First-principles data

Calculations on a vanadium dopant on a Si site in 4H-SiC (4H polytype, charge -1, spin 1, on the quasi-cubic site of Si, about C3v symmetry, nucleus: V with 4 C at 2.02 to 2.06 Å, part of the defect and with the most spin) with DFT-HSE06 (remark: transition-metal guests' couplings missed their lab check; the orbital term is left out, and may be large) yield an isotropic ⁵¹V hyperfine coupling a of -70.4 MHz and an axial ⁵¹V hyperfine coupling b (A∥ = a + 2b) of 6.64 MHz.